Simulation summary

Q: What does hybrid DFT (HSE06) give for RhAg2F8 in C2/m (remark: doubtful: it includes the strain energy of another functional's geometry)?
A: The E_form is -1.32 eV atom⁻¹.

Task: estimate the DFT (LDA) result for YCu2Sb2S2O4 in I4/mmm.
Answer: N(E) within ~0.4 eV of E_F 0.295 states/eV per atom

Q: What does hybrid DFT (HSE06) give for a (10-10)-oriented surface of caesium hydride (CsH) in P63/mmc (t_film = 7.4 Å)?
A: The γ_surf is 0.15 J m-2.

Q: What does DFT (r2SCAN) give for orthorhombic calcium metagermanate perovskite(100) (t_film = 10.6 Å)?
A: The calculated bandgap energy is 2.38 eV.

Task: estimate the PET-OMat-S (machine-learned potential) result for BaAu2SnSe3S in P1.
Answer: E_form -0.73 eV atom⁻¹

Q: What does MS-B86bl give for Li4AlGa3Se8 in I-4m2 (remark: doubtful)?
A: The directional harmonic mean hole mass ⟨1/m_h*⟩⁻¹ is 0.737 mₑ.

Task: estimate the hybrid DFT (HSE06) result for the neutral O vacancy in Ba2TlNbO6 in R-3 (30-atom simulation cell, with respect to the elemental phases) (remark: doubtful: it includes the strain energy of another functional's geometry).
Answer: ΔE_f 2.17 eV

Q: What does DFT (r2SCAN) give for Al substituting for Mg in BaMg2Si2 in I4/mmm (1 in 10)?
A: The a is 4.630 Å, the c is 10.98 Å, the mean distance between the dopant and its 4 nearest neighbours is 2.665 Å and the relative variation of the volume per atom is -1.308 %.

Q: What does DFT (LDA) give for a (110)-oriented surface of barium fluosilicate (BaSiF6) in Fm-3m (t_film = 12.1 Å)?
A: The electron affinity χ is 2.63 eV.

Task: estimate the N12 result for V2WSi2(100) in P4/mbm (t_film = 9.7 Å).
Answer: E_vac − E_F 4.40 eV

Task: estimate the PET-OMAD-S (machine-learned potential) result for In4Ga3BSb8 in P3m1.
Answer: transverse wave speed c_T in a polycrystalline solid 1.927 km/s and elastic Debye temperature θ_D 206.5 K

Task: estimate the DFT-PBEsol result for PrCu2Si2(100) in I4/mmm (t_film = 6.0 Å).
Answer: net magnetic moment μ 0.47 μB per atom

Q: What does hybrid DFT (HSE06) give for a (0001) film of Ba2NiF6 (about 9 Å thick (on the ordered crystal's own axes))?
A: The net magnetic moment μ is 0.22 μB per atom.

Q: What does DFT (r2SCAN) give for the (110) surface of WMoSi2 in P4mm (6.7 Å film)?
A: The γ_surf is 2.29 J m-2.

Task: estimate the SevenNet-l3i5 (machine-learned potential) result for the neutral O vacancy (site 3 of 3) in AgInSe2O8 in C2/m (36-atom simulation cell, with respect to the elemental phases).
Answer: ΔE_f 0.90 eV

Q: What does SOGGA give for ZrAuGa in Pnma?
A: The N(E) within ~0.4 eV of E_F is 0.412 states/eV per atom.